DFT results

formula & case & functional & remark & core-level Cd 3d binding-energy shift (relative to the perfect crystal) [eV] \\
\hline
cubic CdTe & (V$_{\mathrm{Te}}$–H$_{\mathrm{i}}$) defect complex, charge -1, atom: Cd with 1 Cd at 2.77 Å and 3 Te at 2.94 to 3.25 Å, 2.2 Å from the defect & HSE06 ΔSCF on r²SCAN geometries & such values missed their lab check, which had only other elements & -0.63 \\